DFT results

formula & case & functional & remark & site spin magnetisation (Voronoi-cell integration) [electrons] \\
\hline
silicon & Zn-B pair (Zn$_{\mathrm{Si}}$–B$_{\mathrm{Si}}$), charge 0, spin 1/2, about Cs symmetry, nucleus: Si with 4 Si at 2.36 to 2.37 Å, 3.81 Å from the atom with the most spin, mean of 2 alike, the lower in isotropic coupling's size of 2 such & r²SCAN on HSE06 geometries & the ground state is unsure; probably depends on the cell's size & 0.018 \\